Formula, Symmetry, Functional, Result
half-Heusler TiFeTe, -, hybrid DFT (HSE06), "computed smallest direct band-gap energy E_g,dir 2.63 eV"
GaCa2SbN4, "Pmn21, No. 31", hybrid DFT (HSE06), "computed smallest direct band-gap energy E_g,dir 2.15 eV"
BeHgTe2, "I-42d, No. 122", hybrid DFT (HSE06), "computed smallest direct band-gap energy E_g,dir 1.88 eV; ρ 6.91 g/cc; energy relative to competing phases 24 meV per atom"
dolomite (CaMgC2O6), -, DFT (r2SCAN), "computed smallest direct band-gap energy E_g,dir 6.24 eV"